DFT results

DD-r2SCAN run on zincblende SiGe, substitutional B impurity at the Ge site next to a substitutional Sb impurity at the Si site, alloy with ordered site occupancies, energetically preferred defect structure taken separately for each charge (remark: not checked against measurements) finished: minimum principal component of the elastic dipole tensor for q = 0 (positive = expansive) = -5.0 eV, P2 (q = 0), elastic dipole tensor eigenvalue with P1 ≤ P2 ≤ P3 (positive for expansion) = -5.0 eV, largest principal value of the elastic dipole tensor in charge state 0 (positive for lattice expansion) = -3.2 eV
PBEsol (partly with r2SCAN force constants) + T-matrix and Boltzmann transport run on rutile SnO2, substitutional Ca impurity at the Sn site, -2 charge state, 1 × 10²⁰ defects per cm³, excluding scattering by free carriers, isotropic average (remark: the same calculation in r2SCAN missed its lab check on dopants that give free carriers; the defect's scattering is probably a little low) finished: κ_lat at room temperature with the defect modeled as a pure force-constant perturbation = 29.8 W/m-K
detailed balance with unit sticking on rev-vdW-DF2 run on SiCl3I adsorbate on NiSi2(111), Si-terminated (remark: this method missed its lab check on binding energies) finished: desorption rate constant at 200 °C, log10(k/s⁻¹) = 12.1, desorption rate constant at 300 °C, log10(k/s⁻¹) = 12.8, desorption rate constant at 400 °C, log10(k/s⁻¹) = 13.3
RPBE run on a single Pt adatom on TiN(111), with a full layer of O in the places of the next N (remark: the same calculation in r2SCAN+rVV10 missed its lab check on metal adatoms; the adatom is metastable, as it's lower once it enters or rearranges the surface; an idealized termination) finished: Eb of the adatom relative to the free atom (negative = bound) = -0.926 eV
DD-RSH-CAM run on ZnInGaO4 (space group R3m, #160), substitutional La impurity at the Ga site finished: closest lanthanum–oxygen distance, charge state +1 = 2.22 Å, lanthanum displacement from the lattice site in the +1 charge state = 0.11 Å, closest lanthanum–oxygen distance, charge state 0 = 2.21 Å, lanthanum displacement from the lattice site in the 0 charge state = 0.06 Å
CCSD(T)//ωB97X-D3(BJ) run on the gas-phase dissociation nPrSH → CH2CH2SH + CH3, parent molecule: 1-propanethiol (remark: not checked against measurements) finished: D_0 = 3.74 eV
optB88-vdW//r2SCAN+rVV10 run on amorphous HfO2 with 6.7 OH per nm², reaction O-H* + MoF6 → O-MoF5* + HF (with that O pulled off the surface), 1.19 nm² cell (remark: not checked against measurements; one patch of a glass that a learned potential made; other bonds change too) finished: final-state energy with products adsorbed, relative to reactants at infinite separation = -1.89 eV, reaction energy between isolated reactants and isolated products = -1.18 eV, energy cost of desorbing the volatile by-product = 0.71 eV
DFT (PBEsol) run on otherwise H-terminated Si(001)-2×1, band of the umbrella of GeH3 bonded to Ge (2 modes per cell) at the reacting site after the step Ge2H6(g) → GeH3* + GeH3* (at neighbouring atoms of two dimers in one row (bare Ge and bare Ge)), cell covering 2.4 square nanometres (remark: not checked against measurements; the product may have lower forms) finished: infrared band strength per cell for out-of-plane polarisation = 160 km/mol
r2SCAN+rVV10 run on Co5 on θ-TaN(0001) terminated by a full NH layer in place of the next N, without surface reaction (remark: this method missed its lab check; rests on an intact structure that is metastable against reacting with the surface; the program warned about an electronic state; the slab's magnetism may be an artefact; an idealized termination; the flat form isn't level) finished: energy of the heaped or upright form less the flat-lying form = -2.27 eV
HSE06 ΔSCF on r2SCAN+rVV10 geometries run on amorphous SiO2 after drying, with 1.4 free OH/nm² and exposed, strained Si centers, C atom (bonded to H, O and C) of intact adsorbed butanal, θ = 0.69 nm⁻² (remark: its lab check passed, but had no case like this; one small patch, and a learned potential made the glass; the surface is metastable, as it has a lower form; at best metastable, as a reacted form is lower; less sure, as electrons probably drifted into a level that the hole pulls down) finished: C 1s XPS binding energy referred to the vacuum level of the surface before adsorption and calibrated to a single measured peak = 295.03 eV
PBE0-D3(BJ)//ωB97X-D3(BJ) run on the gas-phase dissociative ionization e⁻ + RuCp(SiH3)(CO)2 → RuCp(SiH3)(CO)⁺ + CO + 2 e⁻ (remark: not checked against measurements) finished: thermodynamic threshold energy at 0 K = 9.28 eV
r2SCAN+rVV10 run on polar orthorhombic (Pca21) ZrO2 with Zn on 3.12% of the cation sites and compensating vacancies on 1.56% of the O sites, (111) film at +2% biaxial strain, one quasi-random Zr31ZnO63 cell finished: density = 5.834 g cm⁻³, effective polar phonon wavenumber = 278 cm-1